Simulation summary

r²SCAN predicts that Sc3Ru2Zn [P4/mmm] has a Tc with μ* = 0.10 of 0.29 K and a Tc with μ* = 0.16 of 0.00 K.

PBEsol with spin–orbit coupling gives W2NiB2 [Immm] a Tc with μ* = 0.10 of 0.00 K and a Tc with μ* = 0.16 of 0.00 K.

PBEsol with spin–orbit coupling gives Sc4AsTe3 [Cmmm] a Tc with μ* = 0.10 of 0.00 K and a Tc with μ* = 0.16 of 0.00 K.

r²SCAN predicts that Zr3NiRhPdAl3 [P-6] has a Tc with μ* = 0.10 of 0.00 K and a Tc with μ* = 0.16 of 0.00 K.

r²SCAN predicts that PdAu2Zn2 [R-3m] has a Tc with μ* = 0.10 of 0.00 K and a Tc with μ* = 0.16 of 0.00 K.

r²SCAN gives TiNb4Mn5 [P4/mmm] a Tc with μ* = 0.10 of 0.00 K and a Tc with μ* = 0.16 of 0.00 K.

r²SCAN predicts that Mg5PdAg4 [P4/mmm] has a Tc with μ* = 0.10 of 0.00 K and a Tc with μ* = 0.16 of 0.00 K.

r²SCAN predicts that Cu7Ag [P4/mmm] has a Tc with μ* = 0.10 of 0.00 K and a Tc with μ* = 0.16 of 0.00 K.

r²SCAN gives half-Heusler MgCuSb a Tc with μ* = 0.10 of 0.00 K and a Tc with μ* = 0.16 of 0.00 K.

r²SCAN gives YGa2 [P6/mmm] a Tc with μ* = 0.10 of 2.3 K and a Tc with μ* = 0.16 of 0.96 K.

r²SCAN gives TiW3 [Fm-3m] a Tc with μ* = 0.10 of 0.47 K and a Tc with μ* = 0.16 of 0.00 K.

r²SCAN predicts that BaIrCuAl5 [Imm2] has a Tc with μ* = 0.10 of 0.12 K and a Tc with μ* = 0.16 of 0.00 K.